First-principles data

| Crystal | Symmetry | Case | Functional | Remark | Result |
|---|---|---|---|---|---|
| cubic In2O3 | - | Re replacing In, ground-state structure at each charge state q | HSE06 | the supercell may bias an open shell's anisotropy; not checked against measurements | slope of the formation energy with tensile biaxial strain in the (001) plane (charge +2, Fermi level at the valence band top, minimum over orientations) 25 meV/%; slope of the formation energy with tensile biaxial strain in the (001) plane (charge +2, Fermi level at the valence band top, maximum over orientations) 39 meV/%; slope of the formation energy with tensile strain under uniaxial stress along [110] (charge +2, Fermi level at the valence band top, minimum over orientations) 8 meV/%; slope of the formation energy with tensile strain under uniaxial stress along [110] (charge +2, Fermi level at the valence band top, maximum over orientations) 13 meV/% |
| free pair of neutral lithium and silicon atoms | - | spin-polarized (unrestricted), lowest state found | scalar-relativistic PBE0 | unlike r2SCAN's | net number of unpaired spins (1.4 Å apart) 1 |
| octafluorocyclobutane adsorbed on amorphous SiO2 with 4.1 Si-CH3 per nm² | - | coverage 0.69 per nm², intact | r²SCAN+rVV10 | not checked against measurements; one small patch, and a learned potential made the glass | adsorption energy (negative if bound) -0.40 eV |
| CH2CHCH2O* + O* → CHCHCH2O* + OH* step on the (0001) surface of Co | - | - | r²SCAN+rVV10//rev-vdW-DF2 | not checked against measurements | reaction energy (each species adsorbed separately) 0.36 eV |
| GeH4 on AlN(0001) with the top Al atoms 75% NH2- and 25% NH3-covered | - | 1.00 intact molecules per nm² | HSE06-D3//r²SCAN+rVV10 | not checked against measurements; the slab has an unscreened polarization field | adsorption energy (negative if bound) -0.27 eV |
| Si(111) with one Cl bonded to every outermost Si atom | - | etch step H(g) → H (on the site's own Si), with the surface's Si-Si (the named bond) parted (the first reaction of H• near the Si-Si back bond of (*Si)2SiCl2; once the site has reacted with 1 Cl2), 1.15 nm² supercell | rev-vdW-DF2//r²SCAN+rVV10 | r2SCAN+rVV10 missed its lab check on barriers; an adsorbed atom starts beneath the surface; another bond may react more easily; includes the strain of a crowded layer; its electronic state is in doubt; semilocal DFT tends to lower or remove radicals' barriers; the path was followed in a higher electronic state | reverse barrier 2.64 eV |
| CuCl2(001) facet | - | reaction Cu* + 2 Cl* + C2H6(g) → Cu vacancy + CuCl(C2H5)(g) + HCl(g) at a top Cu atom (originally bonded to 4 Cl), 1.67 nm² supercell | HSE06-D3(BJ)//r²SCAN+rVV10 | r2SCAN+rVV10 missed its lab check on which materials etch; a lower magnetic state may exist; its electronic state is in doubt | overall reaction energy per atom removed 5.06 eV |
| a-InGaZnO (In:Ga:Zn = 2:1:1) | - | O atom (bonded to 2 In and 1 Ga at 1.80 to 2.21 Å), no defects, quench #5 | r²SCAN with semicore states | such values missed their lab check; a learned potential made the glass | quadrupole coupling C_Q of ¹⁷O 5.09 MHz |
| clean W(110) | - | surface W atom (bonded to 10 W, and to F of the adsorbate; 0.1 Å above the adsorbate-free surface's top heavy atom; one of 4 alike) beside reacted F2 (split into 2 × F (on W)), surface coverage 0.88 nm⁻² | RPBE ΔSCF on r²SCAN+rVV10 geometries | its lab check passed, but had no case like this; other products may be lower | core-level W 4f7/2 binding energy (from the Fermi level, calibrated to one measured line) 31.43 eV; core-level W 4f7/2 binding-energy shift (relative to the substrate's own line) 0.04 eV |
| gaseous AlH2(iBu) | - | name: dihydrido(isobutyl)aluminium | ωB97X-D3(BJ) | - | Hirshfeld charge on the Al atom 0.49 e; Hirshfeld charge on each lone H on the central Al -0.17 e; Hirshfeld charge on the isobutyl ligand -0.15 e |
| 5-cation-layer free-standing (111) slab of cubic P-43m ZrO2 | - | no adsorbates, symmetry imposed | r²SCAN+rVV10 | not checked against measurements; keeps its phase only while its symmetry is held | mean bond length of O bound to 3 cations (at the face with the higher vacuum level) 2.23 Å; mean Bader charge of O bound to 3 cations (at the face with the higher vacuum level) -1.35 e; mean bond length of O bound to 4 cations (at the face with the higher vacuum level) 2.20 Å; mean Bader charge of O bound to 4 cations (at the face with the higher vacuum level) -1.34 e |
| reaction Ru(dmpd)* + O* → Ru* + CH3C(CH2)CHC(CH3)CH2O* on Ru(10-11) | - | dmpd: 2,4-dimethylpentadienyl | optB88-vdW//rev-vdW-DF2 | this method puts whole depositions too far uphill | reaction energy (each species adsorbed separately) 1.15 eV |
| gaseous Pt(MeCp)Me | - | name: methyl(methylcyclopentadienyl)platinum | r²SCAN-D4//ωB97X-D3(BJ) | a ground state's spin is unsure | electronic energy of the triplet relative to the singlet 0.14 eV |
| amorphous Ru37Ta37N26 with one Ta atom replaced by Ti | - | average over sites | r²SCAN | not checked against measurements; a learned potential made the glass; only 2 sites gave a value; sites were chosen for an easy hop of the host's atom | binding energy to a neighbouring Ta vacancy (positive if they attract) -0.08 eV; barrier to hop into a neighbouring Ta vacancy 1.03 eV; activation energy of the vacancy hop relative to Ta's own (barrier difference less binding) -0.39 eV |
| (001)-oriented SrMoO3/P4mm-BaTiO3/SrMoO3 heterostructure with MoO2-terminated electrodes under short-circuit boundary conditions | - | 17 cation planes thick, ending in BaO, cubic perovskite SrMoO3 strained to fit the film, abrupt single-domain model, at the interface that the polarization points away from | r²SCAN+rVV10 | not checked against measurements | areal density of contacts from the film's O to the electrode's Mo 6.4 per nm²; shortest length of contacts from the film's O to the electrode's Mo 2.00 Å; mean length of contacts from the film's O to the electrode's Mo 2.00 Å; areal density of contacts from the film's Ba to the electrode's O 25.4 per nm²; shortest length of contacts from the film's Ba to the electrode's O 2.94 Å; mean length of contacts from the film's Ba to the electrode's O 2.94 Å |
| HCOO adsorbed on the Ir(111) surface precovered with 13.6 × 10^14 F atoms/cm² | - | supercell area of 1.03 nm² | RPBE//rev-vdW-DF2 | the same calculation in rev-vdW-DF2 missed its lab check on clean surfaces | formation energy (against H2O(g), CH4(g) and H2(g)) 1.84 eV; change in adsorption energy from the clean surface (positive if weaker) -0.19 eV |
| gaseous In(SiH3)Cl2 | - | - | PBE0-D3(BJ) | - | In-Si distance (centre to ligand) 2.555 Å; In-Cl distance (centre to ligand) 2.328 Å; intrinsic atomic orbital charge on the central In 0.78 e; Bader charge on the central In 1.13 e |
| gaseous triethoxyphosphine (P(OEt)3) | - | C atom (bonded to 3 H and C; one of 3 alike), free molecule | r²SCAN ΔSCF on r²SCAN+rVV10 geometries | - | core-level C 1s binding energy (from the vacuum level, calibrated to one measured line) 290.67 eV; core-level C 1s binding-energy shift (relative to C bonded to 4 H in gaseous CH4) -0.17 eV; initial-state part of the C 1s shift (relative to C bonded to 4 H in gaseous CH4) 0.38 eV; final-state (screening) part of the C 1s shift (relative to C bonded to 4 H in gaseous CH4) -0.55 eV |
| oxygen dangling bond (two hafnium neighbors) with added hydrogen close to the interface of amorphous HfO2 on single-layer WSe2 | - | 1.4 Å deep in a-HfO2, measured from interface 2 | HSE06+D3(BJ) | one site in one model; a lower structure may be missing; not checked against measurements | binding energy (positive if bound) relative to a free H atom (charge 0 before and after) 5.40 eV; binding energy (positive if bound) relative to a free H atom (Fermi level at the VBM of monolayer WSe2) 4.24 eV; binding energy (positive if bound) relative to a free H atom (Fermi level at mid-gap of monolayer WSe2) 3.37 eV; binding energy (positive if bound) relative to a free H atom (Fermi level at the CBM of monolayer WSe2) 2.49 eV |
| CH3C(CH3)(O)N(a) → CH3C(CH3)O(a) + N(a) on the Cu(111) facet | - | - | rev-vdW-DF2 | - | C-N distance in the transition state (breaking bond) 2.12 Å; magnitude of the transition state's imaginary frequency (rigid slab) 219 cm-1; net Bader charge on the adsorbate in the transition state -1.07 e; zero-point correction to the forward barrier -0.04 eV |
| C | Fd-3m | interstitial N, in the lowest form on its migration path | GGA-PBEsol | the same calculation in r2SCAN missed its lab check | lowest principal value of the elastic dipole (positive if it expands the crystal) (charge 0) 11.6 eV; middle principal value of the elastic dipole (positive if it expands the crystal) (charge 0) 13.4 eV; highest principal value of the elastic dipole (positive if it expands the crystal) (charge 0) 57.2 eV |
| one Mg atom on free-standing graphene with a four-atom hole (one C and its three neighbours) | - | - | r²SCAN+rVV10 | not checked against measurements; leaving the opening costs more | barrier to pass through the sheet from where it lands 0.00 eV |
| amorphous In-Ga-Zn oxide (In:Ga:Zn = 1:1:4) | - | H atom (neighbours Zn at 1.63 Å (which has 3 O), Ga at 1.85 Å (4 O); nearest O at 2.50 and 2.60 Å) at an O vacancy holding one H (charge -1; as H on metal; the missing O was bonded to 1 In, 1 Ga and 2 Zn; nearest metals Zn at 1.6 Å, In at 1.6 Å, Zn at 2.1 Å, Zn at 2.4 Å and Ga at 2.9 Å) | LAK on r²SCAN geometries | such values missed their lab check, which had only other elements; a learned potential made the glass; it may ionize in a larger cell; metals trap two of the electrons, and in HSE06 such forms are almost never as stable as charge +1 | quadrupole coupling C_Q of ²H 0.051 MHz; field-gradient asymmetry η 0.65 |
| the aqueous cleavage of the P-O bond of PO(OH)2-OPO(OH)2 (a cluster model of phosphosilicate glass) by acid hydrolysis with H3O⁺ | - | 3 further explicit waters, etchant at 1 mol/L, associative path | ωB97M-V/SMD//B3LYP-D4 | this method missed its lab check; probably too high, as the hydronium must stay beside the bond | electronic energy of the reactant complex relative to the separated reactants -76.9 kJ/mol; electronic energy of the first transition state relative to the separated reactants (P-O forms and H transfer) 8.9 kJ/mol; electronic energy of the intermediate relative to the separated reactants (adduct) -2.8 kJ/mol; electronic energy of the second transition state relative to the separated reactants (P-O breaks and 3 H transfers) 19.3 kJ/mol; electronic energy of the product complex relative to the separated reactants -93.8 kJ/mol |
| monoclinic HfO2 | P21/c | S replacing O, charge 0, on the O site with 3 Hf at 2.04 to 2.14 Å, atom: O with 3 Hf at 2.03 to 2.25 Å, 2.8 Å from the defect | r²SCAN | - | Bader charge of O (ground state) -1.29 e; change in the Bader charge of O (from the perfect crystal) 0.00 e |
| amorphous InGaZnO4 | - | O vacancy holding one H (charge 0; as H on metal; the missing O was bonded to 1 In and 3 Zn; nearest metals Zn at 1.7 Å, Zn at 1.9 Å, Zn at 2.6 Å, In at 2.7 Å and Ga at 3.2 Å) | HSE06 on r²SCAN geometries | not checked against measurements; a learned potential made the glass; this form is never the stable one in HSE06 | standard deviation of the whole ESR pattern from In, Ga and H hyperfine splittings 158.4 mT; standard deviation of the whole ESR pattern from In, Ga and H hyperfine splittings (without the nucleus that adds most) 11.3 mT; participation ratio of the spin (as a share of a cell of about 170 atoms) 0.037 |
| the reaction chain-C6* → CCCCC* + C* on Co/Si-terminated CoSi(100) | - | chain-C6: a chain of bare carbon atoms | rev-vdW-DF2 | this method missed its lab check; the barrier may be far too high, as the path may not begin at the reactant's lowest pose | activation barrier from the adsorbed reactant 1.54 eV |
| the gas-phase reaction Hacac → CH3C(O)CHC(CH2)OH + H | - | Hacac: acetylacetone (enol) | a collision-limit estimate on PBE0-D3(BJ) with Lindemann falloff | not checked against measurements | log10 of an upper bound on the rate constant in s⁻¹ (300 °C, in 100 Pa of N2) -17.2 |
| gaseous CoF4 | - | name: cobalt tetrafluoride | ωB97X-D3(BJ) | - | Co-F distance (center to ligand) 1.717 Å; smallest F-Co-F angle 109 degrees; largest F-Co-F angle 110 degrees |
| pseudomorphic Ni on monolayer h-BN | - | - | rev-vdW-DF2 | the same calculation in r2SCAN+rVV10 missed its lab check on wetting; the program warned about an electronic state; a layer relaxed to another structure in this method | binding energy per atom of the first monolayer against free atoms (positive if bound) 3.50 eV |
| gas-phase dissociative electron attachment e⁻ + MoOCl(OtBu) → MoO(OtBu)⁻ + Cl | - | - | r²SCAN-D4//ωB97X-D3(BJ) | not checked against measurements | thermochemical threshold energy at 0 K 3.65 eV |
| gaseous CF2CFCF2 | - | name: pentafluoroallyl radical | PBE0-D3(BJ)//ωB97X-D3(BJ) | - | adiabatic ionization energy 7.83 eV |